Formula & Case & Functional & Remark & Result \\
\hline
a-InGaZnO4 cooled at a rate of 3 × 10¹² K/s & O atom (bonded to 2 In, 1 Ga and 1 Zn; 3.16 Å from the defect) at interstitial H (charge -1; as H on metal; nearest metals In at 1.9 Å, Zn at 1.9 Å, Zn at 2.5 Å, In at 3.2 Å and In at 3.3 Å) & HSE06 on r²SCAN geometries & such values missed their lab check; a learned potential made the glass; usually not the lowest form at this charge; includes a lasting rearrangement of the glass & ¹⁷O QCC (C_Q) 2.03 MHz \\
amorphous In-Ga-Zn-O (In:Ga:Zn = 2:1:1) & O atom (bonded to 3 In and 1 Zn; 3.49 Å from the defect) at an O vacancy holding two H (charge +2; as one H on metal and a hydroxyl; the missing O was bonded to 2 In and 2 Zn; nearest metals Zn at 1.9 Å, In at 2.2 Å, In at 2.2 Å, Zn at 2.6 Å and Zn at 3.5 Å) & LAK on r²SCAN geometries & such values missed their lab check; a learned potential made the glass & ¹⁷O QCC (C_Q) -2.63 MHz \\
amorphous In-Ga-Zn oxide (In:Ga:Zn = 2:2:1) & O atom (bonded to 2 In and 1 Ga; 2.77 Å from the defect) at interstitial H (charge -1; as H on metal; nearest metals Zn at 1.7 Å, Ga at 1.7 Å, Ga at 3.1 Å, Ga at 3.4 Å and Zn at 3.5 Å) & HSE06 on r²SCAN geometries & such values missed their lab check; a learned potential made the glass; usually not the lowest form at this charge & ¹⁷O QCC (C_Q) 5.10 MHz \\
amorphous In-Ga-Zn-O (In:Ga:Zn = 1:1:2) & O atom (bonded to 1 In, 1 Ga and 2 Zn; 3.96 Å from the defect) at an O vacancy (charge +2; the missing O was bonded to 1 In, 1 Ga and 2 Zn; nearest metals Zn at 1.7 Å, In at 2.3 Å, Ga at 2.5 Å, Zn at 3.1 Å and Zn at 3.3 Å) & r²SCAN & such values missed their lab check; a learned potential made the glass; includes a lasting rearrangement of the glass & ¹⁷O QCC (C_Q) 2.63 MHz; quadrupolar asymmetry parameter η_Q 0.85 \\